Calculated properties

We ran HSE on the N_O-V_O associate in IGZO [P2/m] (Ga and Zn ordered in rows, charge 0, spin 1/2, on the O site with 2 Ga and 2 Zn at a mean 1.99 Å and the O site with 2 Ga and 2 Zn at a mean 2.03 Å, about C1 symmetry, nucleus: O with 1 Ga at 1.93 Å and 3 In at 2.22 to 2.23 Å, 1.93 Å from the atom with the most spin) (remark: this charge is never the stable one) and found that its ¹⁷O Fermi contact term is -74.9 MHz, its anisotropic ¹⁷O hyperfine coupling constant b (A∥ = a + 2b) is -9.06 MHz, its ¹⁷O CQ is -2.61 MHz, its asymmetry parameter of the electric-field-gradient (EFG) tensor is 0.23, its atomic spin population (Voronoi partitioning) is 0.069 electrons and its PAW-sphere s spin population of the atom is 0.009 electrons.